First-principles data

Calculations on PdCoCa2O5 (Cmc21, No. 36) with r2SCAN+U shifted to the HSE06 gap yield a zero-frequency electronic refractive index of 2.56, a clamped-ion dielectric permittivity ε(∞) of 6.55, a refractive index at 589 nm of 3.00, a long-wavelength Δn of 0.375, a birefringence (λ = 589 nm) of 0.915 and an absorption threshold for vertical transitions at α = 1 μm⁻¹ of 1.90 eV.

With r2SCAN+rVV10 shifted to the HSE06 gap, we obtain for MgCdSe2 (R3m) a zero-frequency electronic refractive index of 2.27, a clamped-ion dielectric permittivity ε(∞) of 5.16, a refractive index at 589 nm of 2.44, a long-wavelength Δn of 0.000, a birefringence (λ = 589 nm) of 0.029 and an absorption threshold for vertical transitions at α = 1 μm⁻¹ of 2.35 eV.

With r2SCAN+rVV10 shifted to the HSE06 gap, we obtain for UBrClF (R3m, No. 160) a zero-frequency electronic refractive index of 1.89, a clamped-ion dielectric permittivity ε(∞) of 3.58, a refractive index at 589 nm of 1.96, a long-wavelength Δn of 0.062, a birefringence (λ = 589 nm) of 0.098 and an absorption threshold for vertical transitions at α = 1 μm⁻¹ of 2.81 eV.

With r2SCAN+rVV10 shifted to the HSE06 gap, we obtain for TlDyPo2 (R-3m, No. 166) a zero-frequency electronic refractive index of 3.30, a clamped-ion dielectric permittivity ε(∞) of 10.9, a refractive index at 589 nm of 4.31, a long-wavelength Δn of 0.053, a birefringence (λ = 589 nm) of 0.055 and an absorption threshold for vertical transitions at α = 1 μm⁻¹ of 2.08 eV.

Calculations on Cr2Mn3O8 (C2/m, No. 12) with r2SCAN+U shifted to the HSE06 gap yield a zero-frequency electronic refractive index of 2.33, a clamped-ion dielectric permittivity ε(∞) of 5.44, a refractive index at 589 nm of 2.47, a long-wavelength Δn of 0.285, a birefringence (λ = 589 nm) of 0.354 and a νd of 11.

With r2SCAN+U+rVV10 shifted to the HSE06 gap, we obtain for CsMnScCl6 (P312) a zero-frequency electronic refractive index of 1.67, a clamped-ion dielectric permittivity ε(∞) of 2.78, a refractive index at 589 nm of 1.69, a long-wavelength Δn of 0.007, a birefringence (λ = 589 nm) of 0.009 and a νd of 36.

With r2SCAN shifted to the HSE06 gap, we obtain for TlCrO4F (C2/m) a zero-frequency electronic refractive index of 2.01, a clamped-ion dielectric permittivity ε(∞) of 4.05, a refractive index at 589 nm of 2.11, a long-wavelength Δn of 0.099, a birefringence (λ = 589 nm) of 0.128 and a νd of 13.

Calculations on PaCd2AgO6 (C2/m, No. 12) with r2SCAN shifted to the HSE06 gap yield a zero-frequency electronic refractive index of 2.24, a clamped-ion dielectric permittivity ε(∞) of 5.00, a refractive index at 589 nm of 2.41, a long-wavelength Δn of 0.406, a birefringence (λ = 589 nm) of 0.534 and an absorption threshold for vertical transitions at α = 1 μm⁻¹ of 2.73 eV.

With r2SCAN+U shifted to the HSE06 gap, we obtain for CsFeSe2O7 (R32, No. 155) a zero-frequency electronic refractive index of 1.79, a clamped-ion dielectric permittivity ε(∞) of 3.20, a refractive index at 589 nm of 1.84, a long-wavelength Δn of 0.115, a birefringence (λ = 589 nm) of 0.139 and a νd of 21.

With r2SCAN shifted to the HSE06 gap, we obtain for Cu3SrLi4F12 (Im-3, No. 204) a zero-frequency electronic refractive index of 1.49, a clamped-ion dielectric permittivity ε(∞) of 2.22, a refractive index at 589 nm of 1.50, a νd of 87, an absorption threshold for vertical transitions at α = 1 μm⁻¹ of 5.75 eV and a calculated onset energy in excess of the band gap Eg of 0.19 eV.

Calculations on UAlRbS4 (P-1, No. 2) with r2SCAN+rVV10 shifted to the HSE06 gap yield a zero-frequency electronic refractive index of 2.17, a clamped-ion dielectric permittivity ε(∞) of 4.71, a refractive index at 589 nm of 2.30, a long-wavelength Δn of 0.139, a birefringence (λ = 589 nm) of 0.216 and an absorption threshold for vertical transitions at α = 1 μm⁻¹ of 2.34 eV.

Calculations on chalcopyrite GaAgS2 with r2SCAN shifted to the HSE06 gap yield a zero-frequency electronic refractive index of 2.43, a clamped-ion dielectric permittivity ε(∞) of 5.89, a refractive index at 589 nm of 2.60, a long-wavelength Δn of 0.055, a birefringence (λ = 589 nm) of 0.032 and an absorption threshold for vertical transitions at α = 1 μm⁻¹ of 2.38 eV. Experimentally, it has a refractive index of 2.4 (chalcopyrite, mid-infrared), an electronic permittivity of 5.7 (chalcopyrite) and a size of the birefringence of 0.054 (at 10600 nm).

Calculations on AuCuRb4As2 (C2/m, No. 12) with r2SCAN+rVV10 shifted to the HSE06 gap yield a zero-frequency electronic refractive index of 2.53, a clamped-ion dielectric permittivity ε(∞) of 6.39, a refractive index at 589 nm of 3.05, a long-wavelength Δn of 0.522, a birefringence (λ = 589 nm) of 0.944 and an absorption threshold for vertical transitions at α = 1 μm⁻¹ of 2.24 eV.

With r2SCAN shifted to the HSE06 gap, we obtain for PuTiO5 (C2/m) a zero-frequency electronic refractive index of 2.44, a clamped-ion dielectric permittivity ε(∞) of 5.95, a refractive index at 589 nm of 2.67, a long-wavelength Δn of 0.419, a birefringence (λ = 589 nm) of 0.698 and an absorption threshold for vertical transitions at α = 1 μm⁻¹ of 2.61 eV.

With r2SCAN+rVV10 shifted to the HSE06 gap, we obtain for Pu2MgRb2Se6 (C2/m, No. 12) a zero-frequency electronic refractive index of 2.48, a clamped-ion dielectric permittivity ε(∞) of 6.14, a refractive index at 589 nm of 2.56, a long-wavelength Δn of 0.507, a birefringence (λ = 589 nm) of 0.452 and an absorption threshold for vertical transitions at α = 1 μm⁻¹ of 1.52 eV.

Calculations on Mn3Rb2S4 (Ibam, No. 72) with r2SCAN+rVV10 shifted to the HSE06 gap yield a zero-frequency electronic refractive index of 2.11, a clamped-ion dielectric permittivity ε(∞) of 4.44, a refractive index at 589 nm of 2.19, a long-wavelength Δn of 0.097, a birefringence (λ = 589 nm) of 0.120 and a νd of 17.